Within r2SCAN+rVV10, the reaction Hf(NEtMe)4 → C12H31HfN4* + H* (by C-H scission; Hf(NEtMe)4 = tetrakis(ethylmethylamido)hafnium) on amorphous-like RuO₂ layer on Ru(0001) with 3.8 surface OH per nm² (modelling Ru's native oxide) (1.57 nm² cell) (remark: a structure isn't fully relaxed; one patch of a glass that a learned potential made) is found to have a Bader charge on the reacting Ru atom in the transition state of 1.18 e, a Bader charge on the reacting C atom in the transition state of 0.61 e and a Bader charge on the reacting H atom in the transition state of -0.07 e.
Within r2SCAN+rVV10, the reaction NiCp2 → C10H9Ni* + H* (by C-H scission; NiCp2 = bis(cyclopentadienyl)nickel) at a full inhibitor layer of aniline (bound by aniline → C6H6N* + ½ H2; 1.9 per nm²) on bare Ru(0001) (1.57 nm² cell) is found to have a Bader charge on the reacting Ru atom in the transition state of 0.10 e, a Bader charge on the reacting C atom in the transition state of -0.28 e and a Bader charge on the reacting H atom in the transition state of -0.03 e.